Calculated properties

Within r²SCAN, CsPdGaSe3 [Cmcm] is found to have a net magnetic moment μ of 0.0 μ_B/atom.
Within r²SCAN, Co2CeB2N [I4/mmm] is found to have a net magnetic moment μ of 0.1 μ_B/atom.
Within r²SCAN, Gd2Ba2O5 [R-3m] is found to have a net magnetic moment μ of 0.0 μ_B/atom.
Within r2SCAN+U, V2NaF6 [P42/mnm] is found to have a net magnetic moment μ of 0.6 μ_B/atom.
Within r2SCAN+rVV10, InHg3Br3Cl3 [R-3] is found to have a net magnetic moment μ of 0.0 μ_B/atom.
Ga5O6 [P21/m] was studied in r²SCAN, where its net magnetic moment μ equals 0.0 μ_B/atom.
CoCO3 [R-3c] was studied in r²SCAN, where its net magnetic moment μ equals 0.0 μ_B/atom.
Within r2SCAN+rVV10, PtTeS [P63/mmc] is found to have a net magnetic moment μ of 0.0 μ_B/atom.
Within r2SCAN+rVV10, In2TlCsTe4 [I422] is found to have a net magnetic moment μ of 0.0 μ_B/atom.
Lu2HgTe4 [P2/m] was studied in r2SCAN+rVV10, where its net magnetic moment μ equals 0.0 μ_B/atom.
Within r2SCAN+rVV10, HgBi2O2Br2 [I4/mmm] is found to have a net magnetic moment μ of 0.0 μ_B/atom.
Within r²SCAN, Th2LaO4N [Imm2] is found to have a net magnetic moment μ of 0.0 μ_B/atom.
ordered Cs0.5K0.5AuCl3 [I-4m2] was studied in HSEsol, where its net magnetic moment μ equals 0.0 μ_B/atom.
La2GdNi6 [P-3m1] was studied in r²SCAN, where its net magnetic moment μ equals 0.8 μ_B/atom.
TlKI2 [I4/mmm] was studied in r²SCAN, where its net magnetic moment μ equals 0.0 μ_B/atom.
Within r2SCAN+rVV10, GaPb2SbO6 [R3] is found to have a net magnetic moment μ of 0.0 μ_B/atom.
HfN2 [P63/mmc] was studied in r2SCAN+D4, where its net magnetic moment μ equals 0.0 μ_B/atom.
Lu2NaPS2 [P-3m1] was studied in r²SCAN, where its net magnetic moment μ equals 0.0 μ_B/atom.
Within r²SCAN, AlCo4Fe3 [I41/amd] is found to have a net magnetic moment μ of 1.9 μ_B/atom.
Ga2MnCl8 [C2/m] was studied in r2SCAN+U+rVV10, where its net magnetic moment μ equals 0.0 μ_B/atom.
Within r2SCAN+D4, zirconium dichloride (ZrCl2) [C2/m] is found to have a net magnetic moment μ of 0.1 μ_B/atom.
Within HSE06+D3, BeIF [P21/c] is found to have a net magnetic moment μ of 0.0 μ_B/atom.
AlCu2BS4 [Pc] was studied in r2SCAN+rVV10, where its net magnetic moment μ equals 0.0 μ_B/atom.
Within r2SCAN+rVV10, Ru2RbP2 [I4/mmm] is found to have a net magnetic moment μ of 0.0 μ_B/atom.